{"compound": "CaPtBi2", "space_group": "P-6m2", "method": "RPA@r2SCAN", "remark": "doubtful: it includes the strain energy of another functional's geometry", "energy of mixing from CaBi and PtBi in the P63/mmc structure [meV/atom]": 207.4}